First-principles data

## VCoCuAl₄ [P4/mmm]
r²SCAN results
formation energy: -0.37 eV/atom

## Na₂BeO₂ (sodium beryllate) [Ibam]
GGA-PBE results
formation energy: -1.87 eV/atom

## BaHI (barium hydride iodide) [P4/nmm]
r2SCAN+rVV10 results
formation energy: -1.47 eV/atom

## HfCoP [Pnma]
r²SCAN results
formation energy: -1.10 eV/atom

## Na₂Sc₂As₂O [I4/mmm]
r2SCAN+rVV10 results
formation energy: -1.72 eV/atom

## MgNi [Pm-3m]
r²SCAN results
formation energy: -0.09 eV/atom

## CsGaSe₂ [I-4]
GGA-PBE results
formation energy: -0.95 eV/atom

## Gd₄N₂Se₃ [C2/m]
GGA-PBE results
formation energy: -1.81 eV/atom

## La₂CoSn₄ [P-1]
r²SCAN results
formation energy: -0.63 eV/atom

## W₂IrB₂ [Cmmm]
r²SCAN results
formation energy: -0.26 eV/atom

## CaBe2Ge2-type SrPt₂As₂
r²SCAN results
formation energy: -0.84 eV/atom

## Cs₃Fe₃O₄(SeO₃)₂ [C2]
GGA-PBE results
formation energy: -1.33 eV/atom

## Ca₂FeNbO₆ [P2₁/c]
r2SCAN+U results
formation energy: -2.92 eV/atom

## NaCl₃ (sodium trichloride) [Pc]
r²SCAN results
formation energy: -1.04 eV/atom

## RbMn₄P₃ [P4/mmm]
r2SCAN+rVV10 results
formation energy: -0.64 eV/atom

## La₂Pd₃Zn₁₄ [R-3m]
r²SCAN results
formation energy: -0.43 eV/atom

## LiCuF₆ [Fm-3m], no spin
r²SCAN results
formation energy: -1.50 eV/atom

## ordered CsIn₀.₅Ga₀.₅Te₂ [I-42m]
r²SCAN results
formation energy: -0.89 eV/atom

## jadeite (NaAlSi₂O₆)
GGA-PBEsol results
formation energy: -2.82 eV/atom
experiment: formation enthalpy -3030.9 kJ/mol (jadeite, 298 K)

## CuMnO(SO4) [C2/m]
r²SCAN results
formation energy: -1.44 eV/atom

## Sc₂Rh₃Sn₃ [P6₃/mcm]
GGA-PBE results
formation energy: -0.65 eV/atom

## LuFe3Co2 [P6/mmm]
GGA-PBE results
formation energy: -0.10 eV/atom

## Cs₃Au₂N₃ [P-3m1]
r2SCAN+rVV10 results
formation energy: -0.23 eV/atom

## double perovskite NaBa₂IO₆
r²SCAN results
formation energy: -2.04 eV/atom